Computed values

HSE06 run on NaSiB3 (R-3m) finished: calculated direct band gap = 3.55 eV
r2SCAN run on Co8Pt16BP3 (Pmm2) finished: heat of formation = -0.18 eV/atom
HSE06 run on alphaII-VO(PO4) finished: calculated direct band gap = 3.73 eV
HSE06 run on Y2Mg3N4 (P6_3/mmc) finished: calculated energy gap = 2.29 eV
HSE06 run on Tl2Sr11Zn23O36 (Pm) finished: volume per atom = 12.6 Å³/atom
r2SCAN+U run on RbK6Mo3O13 (P-1) finished: Young's modulus = 30 GPa
HSE06 run on SrGa2SiO6 (P2_1/c) finished: calculated energy gap = 5.26 eV
r2SCAN run on ZnTaReON3 (P-4m2) finished: bulk modulus K = 228 GPa
HSE06 run on NiGeTeO6 (P4_2nm) finished: net magnetic moment μ = 0.00 μB per atom
a search for surface states (r2SCAN) run on BaGeSiO5 (P2_1/c) finished: calculated energy by which filled surface states extend into the bandgap = 0.13 eV
r2SCAN+rVV10 run on RhCuZn2Sb2 (I-42d), (101) face finished: surface formation energy = 1.14 J m⁻²
r2SCAN run on FeB (Cmcm), (010) face, slab: large finished: energy of oxygen adsorption with the regularized-restored SCAN (r²SCAN) functional = -0.40 eV
r2SCAN+rVV10 run on Cs2CuVTe4 (Fddd), neutral Cu vacancy, Cu-rich finished: formation energy E_f = 1.07 eV
r2SCAN run on Ti2TaN3 (P6_3/mmc) finished: bulk modulus K = 316 GPa
r2SCAN+U+rVV10 run on Ni2VRe2SbO14 (P3) finished: heat of formation = -1.70 eV/atom
r2SCAN run on Ni5AlPb2 (I4/mmm) finished: theoretical density = 9.47 g cm⁻³, E_coh = 4.16 eV/atom, total density of states (TDOS) at EF = 0.544 per eV per atom